Computed values

Crystal  Space group  Functional  CIELAB lightness L*  CIE a*  CIELAB b*  Colour coordinate C* (CIELAB)
La3Cu3Ga2  Cmcm  DFT (r2SCAN)  80  0.00  2  2
Sc₆AsS₄  Cmcm  DFT (r2SCAN)  75  1  19  19
Sc3Rh2In4  P-6  DFT (r2SCAN)  77  0.00  2  2
MnRuAl2  P4/mmm  DFT (r2SCAN)  77  -2  -1  3